Calculated properties

## tetragonal Ta₂MoPd [P4/mmm, #123]
r2SCAN results
formation energy: -0.20 eV/atom

## monoclinic SrMg₉Al₃ [C2/m, #12]
r2SCAN results
elastic constant (C11): 79.7 GPa
elastic constant (C12): 26.1 GPa
elastic constant (C13): 26.7 GPa
elastic constant (C22): 79.3 GPa
elastic constant (C23): 23.9 GPa
elastic constant (C33): 82.9 GPa

## triclinic C₂₀H₁₄ClNO₂ [P1̄, #2]
r2SCAN+rVV10 results
electrons per atom (filled shells, C 2p): 2.7
band centre from the valence band top (filled shells, C 2p): -5.10 eV
electrons per atom (filled shells, H 1s): 0.7
band centre from the valence band top (filled shells, H 1s): -6.16 eV
electrons per atom (filled shells, O 2p): 4.6
band centre from the valence band top (filled shells, O 2p): -4.41 eV

## trigonal SnSb₄Te₇ [P3̄m1, #164]
r2SCAN+rVV10 results
distance to the next valence band: 0.27 eV